Simulation summary

Task: estimate the PBEsol result for TaSbO5 (Pm, #6) ((001)-plane biaxial strain: -3%).
Answer: energy relative to the unstrained structure 28.96 meV/atom and average in-plane stress (tensile positive) -9.410 GPa

Task: estimate the PBE+U result for CdNiCr2O6 (P1, #1).
Answer: average volume per atom 11 Å³ per atom

Q: What does revPBE give for Al3PAsSb (Imm2, #44)?
A: The theoretical minimum vertical band gap is 1.222 eV.

Task: estimate the PBE+D3(BJ) result for titanium(IV) sulfide (P-3m1, #164) ((0001)-plane biaxial strain: +1.5%).
Answer: Fermi-surface average of vF 3.004 10⁵ m/s, energy relative to the unstrained structure 3.732 meV/atom and average in-plane stress (tensile positive) 2.445 GPa

Q: What does PBE give for MgZnAl4O8 (Cm, #8)?
A: The directional harmonic mean hole mass ⟨1/mh*⟩⁻¹ is 3.973 m0.

Task: estimate the PBE result for ordered Si0.5Ge0.25Sn0.25 (P3m1, #156) ((0001)-plane biaxial strain: -3%).
Answer: perpendicular strain ε⊥ along the (0001) normal 1.092 %

Task: estimate the PBE result for PbSnO2 (R3m, #160) ((0001)-plane biaxial strain: +1.5%).
Answer: energy relative to the unstrained structure 2.134 meV/atom and average in-plane stress (tensile positive) 1.204 GPa

Q: What does r2SCAN give for Nb3W3Co6Ag (Cm, #8)?
A: The minimum first-shell coordination distance d_min of Co is 2.353 Å and the maximum distance from Co to its first-shell neighbors is 3.089 Å.